AM05 predicts that ZnPbS2 (R-3m) has a ΔHf of -0.42 eV atom⁻¹.

GFN1-xTB (tight binding) predicts that Al3Ga3P4As2 (Pmm2) (+2% uniaxial strain along [010], other dimensions held) has a strain energy of 2.888 meV atom⁻¹ and a uniaxial stress (+ tensile, − compressive) of 2.087 GPa.

r2SCAN predicts that ordered AlAs0.25P0.75 (P-43m) has an atomic volume of 21.0 A^3/atom.

PBEsol gives ordered Sn0.5Si0.5O2 (Cmmm) (+3% biaxial strain in the (001) plane, other dimensions held) a static εr of 14.9.

PBEsol gives ordered Zr0.5Ti0.5Si (Cmmm) (remark: doubtful) a DOS within ~0.2 eV of EF of 0.515 states/eV per atom.

PBEsol gives In5P2As2Sb (R3m) a theoretical density of 5.328 g cm⁻³, an average distance from each atom to its closest neighbor of 2.607 Å, a lattice parameter along the a axis of 4.304 Å, a c of 52.90 Å and a ⟨d⟩ from the In site to its 4 NNs of 2.641 Å.

PET-OMAD-S (machine-learned potential) predicts that SiSeI2 (C2/m) (remark: doubtful: it includes the strain energy of another functional's geometry) has a ΔHf of -0.06 eV atom⁻¹.

CHGNet 0.3.0 (machine-learned potential) predicts that an ultrathin sheet of BiSb5Se3Te6 (-1.5% uniaxial strain along a shortest lattice vector) has a strain energy of 0.261 meV atom⁻¹ and a 2D uniaxial stress σ (positive in tension) of -0.149 N/m.

MS2 gives ordered MoS0.5Se1.5 (P-6m2) a calculated energy band gap of 0.49 eV.

optB88-vdW gives WMoS4 (P-6m2) (remark: doubtful) an electron band mass of 0.74 m_e.

PET-OMat-S (machine-learned potential) gives PdCo5 (Amm2) a ΔHf of 0.04 eV atom⁻¹.

PBEsol gives SrTl (Pm-3m) (+1.2% biaxial strain in the (001) plane) a DOS within ~0.2 eV of EF of 0.574 states/eV per atom, an average band velocity magnitude at EF of 7.707 10⁵ m/s, a strain energy of 1.716 meV atom⁻¹ and an average of the two in-plane principal stresses (tension taken as positive) of 0.680 GPa.

PET-OMat-S (machine-learned potential) gives NiPdGeSi (Pmn21) an atomic volume of 14.4 A^3/atom.

LDA predicts that CdIn2SiO6 (I4/m) has a theoretical density of 7.037 g cm⁻³, an average distance from each atom to its closest neighbor of 1.868 Å, a lattice parameter along the a axis of 5.493 Å, a c of 7.290 Å and a ⟨d⟩ from the Cd site to its 6 NNs of 2.211 Å.

PBEsol predicts that Cs4F2ICl (P4/m) has a lattice parameter along the a axis of 8.332 Å, a c of 4.043 Å, a theoretical density of 4.330 g cm⁻³ and an average distance from each atom to its closest neighbor of 3.059 Å.

PBE gives Nb2O5 (Cmmm) a ΔHf of -2.64 eV atom⁻¹. In experiments on Nb2O5 (phase not stated), the formation enthalpy is -1905 kJ/mol, or -2.821 eV/atom (298 K).

PBEsol predicts that K6ZnS4 (P63mc) (+1.5% uniaxial strain along [11-20], other dimensions held) has an electron band mass of 0.34 m_e.

PBEsol predicts that NiAs-type RhTe (on the lattice of RhBi) has an average distance from each atom to its closest neighbor of 2.761 Å and a ⟨d⟩ from the Te site to its 6 NNs of 2.761 Å.

LDA predicts that Ti3Pt2CuAl6 (Imm2) (+3% biaxial strain in the (010) plane) has a longest Pt bond length in the first coordination shell of 2.896 Å and a (010) out-of-plane strain of -2.813 %.

LDA predicts that PtNa2O2 (Immm) (-1.2% biaxial strain in the (001) plane) has an electron band mass of 0.83 m_e.

SevenNet-l3i5 (machine-learned potential) predicts that Cu8Ag2TaY (R3m) has a ΔHf of -0.08 eV atom⁻¹.

vdW-DF-cx gives SnZrHfS6 (P3m1) an electron band mass of 0.52 m_e.

PBEsol predicts that Ag3AsSe3 (R3c) has a calculated energy band gap of 0.40 eV.

PBE gives Ta2YLaO8 (P2) an atomic volume of 13.3 A^3/atom.